First-principles data

At the PBEsol on HSE06 geometries level, Be on Si's site next to N on C's site in 4H-SiC (P63mc) (4H polytype, charge 0, spin 1/2, on the hexagonal site of C and the hexagonal site of Si, about Cs symmetry, nucleus: C with 4 Si at 1.88 to 1.89 Å, 2.98 Å from the atom with the most spin) shows an isotropic ¹³C hyperfine coupling a of 5.45 MHz, an axial ¹³C hyperfine coupling b (A∥ = a + 2b) of 4.22 MHz and a net spin on the atom (in its Voronoi cell) of 0.039 electrons.
At the r2SCAN on HSE06 geometries level, Be on C's site next to Mg on C's site in C (Fd-3m) (charge 0, spin 1, about C3v symmetry, nucleus: C with 4 C at 1.49 to 1.55 Å, 1.49 Å from the atom with the most spin, mean of 3 alike) (remark: in a test radical the isotropic part was over 25% off the all-electron value) shows an isotropic ¹³C hyperfine coupling a of -8.09 MHz and an axial ¹³C hyperfine coupling b (A∥ = a + 2b) of 0.76 MHz.